Simulation summary

According to r²SCAN, UAs2 (space group Pnma) (+3.6% biaxial strain in the (100) plane) has a net spin moment of 0.68 μB/atom.
At the r2SCAN+SOC level, TiRh7 (space group Fm-3m) (-1% biaxial strain in the (110) plane) shows a cell volume per atom of 13.6 Å3/atom.